1. Pd5MgAs (space group P4/mmm): MACE-MPA-0 (machine-learned potential) average volume per atom 16.1 Å³ per atom
2. Sc6SiGeC2 (space group Fm-3m), +1.6% biaxial strain in the (001) plane: LDA density of electronic states g(E) within roughly 0.2 eV on either side of the Fermi level 0.494 states/eV per atom, strain-induced change in total energy 7.876 meV atom⁻¹, direction-averaged in-plane stress σ_ip (positive for tension) 4.594 GPa
3. CuBa2O3 (space group Immm), -0.75% biaxial strain in the (001) plane: PBEsol+DMFT long-time d-shell moment in the paramagnet (maximum over sites) 0.056 μ_B, maximum short-time (τ = 0) d-shell moment 0.693 μ_B, ratio of the quasiparticle effective mass to the band mass 1.216
4. Sr2ZnSbBi (space group Cmc21): PBE0 average volume per atom 33.1 Å³ per atom
5. VRb2Cl3F (space group Immm), +2.4% uniaxial strain along [001], other dimensions held: r2SCAN+D3(BJ) (remark: not the ground state) largest atomic spin magnetic moment 2.401 μ_B, strain-induced change in total energy 2.409 meV atom⁻¹, applied uniaxial stress (σ > 0 for tension) 1.218 GPa
6. ZnPd2Au (space group P4/mmm): PBEsol elastic modulus C44 92.21 GPa, Drude ħω_p (rms average over x, y and z) 6.080 eV, Drude plasma frequency for light polarized in the basal plane 5.563 eV, intraband plasma energy for polarisation parallel to the c axis 7.002 eV, ρλ along the c-axis 7.786 10⁻¹⁶ Ω m², polycrystalline Poisson's ratio ν (Hill average) 0.393
7. SrAuZn3 (space group I4mm): optB86b-vdW density of electronic states g(E) within roughly 0.2 eV on either side of the Fermi level 0.511 states/eV per atom
8. MgHgZn2Se4 (space group R3m): optB88-vdW theoretical E_g (direct) 0.294 eV
9. ScIn2N3 (space group Imm2): r2SCAN electron band mass 0.26 m0
10. W2NbHfC4 (space group Pmm2): PBEsol theoretical electronic band gap 0.00 eV
11. Ga2ScLa (space group P4/mmm), +1% uniaxial strain along [001], other dimensions held: HISS (remark: without LO-TO splitting) highest-frequency Γ mode without LO–TO splitting 206 cm-1
12. HgTeSeS (space group C2/m): r2SCAN+D4 m_h* (harmonic average over directions) 0.589 m0